| formula | symmetry | case | functional | remark | nearest-neighbour Ar–Hf distance, charge state +4 [Å] | nearest-neighbour Ar–O distance, charge state -1 [Å] | nearest-neighbour Ar–O distance, charge state -2 [Å] | nearest-neighbour Ar–O distance, charge state -4 [Å] |
|---|---|---|---|---|---|---|---|---|
| ZrHfO4 | P21, #4 | interstitial argon atom, chemically ordered alloy | r2SCAN meta-GGA | this charge state isn't settled | 2.46 | 2.43 | 2.41 | 2.41 |